First-principles data

Task: estimate the PBEsol result for ScInO3 (R-3) (-1% biaxial strain in the (0001) plane).
Answer: a 5.402 Å, unit-cell edge length c 15.32 Å, D_calc 5.345 g cm⁻³, average distance from each atom to its closest neighbor 2.057 Å, d_min(In–first shell) 2.175 Å and maximum first-shell bond length around indium 2.176 Å